First-principles data

Calculations on the copper magnesium aluminum telluride CuMgAlTe3 [No. 16] with r2SCAN+rVV10 yield a density of 4.75 g/cm³, an energy above competing phases of 24 meV/atom and a cohesive energy of 3.45 eV/atom. With r2SCAN+U, we obtain for the nickel tungsten oxide Ni2WO6 [No. 2] a density of 6.90 g/cm³, an energy above competing phases of 83 meV/atom and a states at Fermi level of 0.15 per eV per atom. With r2SCAN+rVV10, we obtain for Al2Te2S [No. 9] a density of 3.93 g/cm³, an energy above competing phases of 38 meV/atom and a cohesive energy of 3.85 eV/atom. With r²SCAN, we obtain for Ca2Mg3CdNiS7 [R3m] a density of 3.43 g/cm³. Calculations on the copper nickel oxide CuNi9O10 [No. 2] with r2SCAN+U yield a density of 6.80 g/cm³ and an energy above competing phases of 26 meV/atom. With r2SCAN+rVV10, we obtain for the scandium titanium phosphide ScTi4P5 [No. 166] a density of 4.07 g/cm³, an energy above competing phases of 25 meV/atom, a cohesive energy of 5.54 eV/atom and a states at Fermi level of 0.49 per eV per atom. Calculations on Y5GeSe5 [No. 12] with r2SCAN+rVV10 yield a density of 5.29 g/cm³, an energy above competing phases of -20 meV/atom, a cohesive energy of 5.59 eV/atom and a states at Fermi level of 0.20 per eV per atom. With r²SCAN, we obtain for LaCr3Sn intermetallic [No. 11] a density of 6.57 g/cm³, an energy above competing phases of 79 meV/atom, a cohesive energy of 3.82 eV/atom and a states at Fermi level of 0.33 per eV per atom. With r2SCAN+rVV10, we obtain for Ag5S3 [P-1] a density of 6.74 g/cm³, an energy above competing phases of 39 meV/atom and a cohesive energy of 3.20 eV/atom. Calculations on the gold gallium zirconium oxide AuGaZrO4 [No. 2] with r²SCAN yield a density of 7.78 g/cm³, an energy above competing phases of 95 meV/atom and a cohesive energy of 5.60 eV/atom. Calculations on VSbP [No. 51] with r2SCAN+rVV10 yield a density of 5.95 g/cm³, an energy above competing phases of 206 meV/atom, a cohesive energy of 4.17 eV/atom and a states at Fermi level of 0.51 per eV per atom. With r2SCAN+U, we obtain for the nickel vanadium fluoride NiVF4 [No. 14] a density of 4.36 g/cm³ and an energy above competing phases of 53 meV/atom. Experimentally, BeAl2O4 (Pnma) has a density of 3.73 g/cm³ (chrysoberyl, alexandrite variety). Calculations on BeAl2O4 [Pnma] with r²SCAN yield a density of 3.71 g/cm³, an energy above competing phases of -17 meV/atom and a cohesive energy of 6.42 eV/atom. Calculations on GeSbSe4 [P-1] with r2SCAN+rVV10 yield a density of 4.85 g/cm³, an energy above competing phases of 56 meV/atom and a cohesive energy of 3.16 eV/atom. Calculations on the tungsten ruthenium silicide W2RuSi3 [No. 4] with r²SCAN yield a density of 10.96 g/cm³, an energy above competing phases of 107 meV/atom, a cohesive energy of 6.31 eV/atom and a states at Fermi level of 0.40 per eV per atom. With r²SCAN, we obtain for the barium strontium arsenide BaSr5As3 [No. 2] a density of 4.11 g/cm³, an energy above competing phases of 12 meV/atom, a cohesive energy of 3.30 eV/atom and a states at Fermi level of 0.11 per eV per atom. With r²SCAN, we obtain for the rhodium oxide Rh4O3 [No. 13] a density of 9.55 g/cm³, an energy above competing phases of 95 meV/atom, a cohesive energy of 4.87 eV/atom and a states at Fermi level of 0.50 per eV per atom. With r2SCAN+rVV10, we obtain for NbTeF2 [No. 12] a density of 5.77 g/cm³, an energy above competing phases of 118 meV/atom and a cohesive energy of 4.89 eV/atom. Calculations on the titanium niobium arsenide Ti3NbAs5 [No. 9] with r2SCAN+rVV10 yield a density of 6.00 g/cm³, an energy above competing phases of 126 meV/atom, a cohesive energy of 4.90 eV/atom and a states at Fermi level of 0.52 per eV per atom. With r2SCAN+rVV10, we obtain for MgGe2As2 [No. 141] a density of 4.37 g/cm³, an energy above competing phases of 72 meV/atom, a cohesive energy of 3.43 eV/atom and a states at Fermi level of 0.13 per eV per atom. With r2SCAN+rVV10, we obtain for Ag3ScZrTe5 [C2221] a density of 6.98 g/cm³, an energy above competing phases of 97 meV/atom and a cohesive energy of 3.84 eV/atom. With r2SCAN+rVV10, we obtain for PdGeSb2S6 [No. 5] a density of 3.71 g/cm³, an energy above competing phases of 112 meV/atom and a cohesive energy of 3.52 eV/atom. With r²SCAN, we obtain for La3Ru7 intermetallic [No. 2] a density of 9.47 g/cm³, an energy above competing phases of 157 meV/atom, a cohesive energy of 5.58 eV/atom and a states at Fermi level of 1.05 per eV per atom. Calculations on LaAgSb2O5 [No. 7] with r2SCAN+rVV10 yield a density of 6.52 g/cm³, an energy above competing phases of 168 meV/atom and a cohesive energy of 4.90 eV/atom. In the lab, Mn5O8 (phase not stated) shows a density of 4.85 g/cm³ (293 K). Calculations on the manganese oxide Mn5O8 [No. 148] with r2SCAN+U yield a density of 4.83 g/cm³. With PBEsol, we obtain for the palladium copper antimonide PdCu2Sb2 [No. 194] a density of 8.84 g/cm³ and a states at Fermi level of 0.34 per eV per atom. With r2SCAN+rVV10, we obtain for AuGaSiO5 [No. 12] a density of 6.95 g/cm³, an energy above competing phases of 56 meV/atom and a cohesive energy of 5.05 eV/atom. Calculations on Mn2(CN2)S2 [C2/m] with r2SCAN+rVV10 yield a density of 3.38 g/cm³, an energy above competing phases of 177 meV/atom and a cohesive energy of 4.81 eV/atom. With r²SCAN, we obtain for TiAlSi2C3N [No. 156] a density of 3.59 g/cm³, an energy above competing phases of 177 meV/atom and a cohesive energy of 6.28 eV/atom. With r2SCAN+rVV10, we obtain for the scandium aluminum phosphide ScAlP2 [No. 62] a density of 2.76 g/cm³, an energy above competing phases of 278 meV/atom and a cohesive energy of 4.70 eV/atom. Calculations on Ca5GeP2 [No. 14] with r²SCAN yield a density of 2.54 g/cm³ and a cohesive energy of 3.72 eV/atom. With r²SCAN, we obtain for SrMo2O4 [P-1] a density of 6.30 g/cm³, an energy above competing phases of 53 meV/atom and a cohesive energy of 5.81 eV/atom.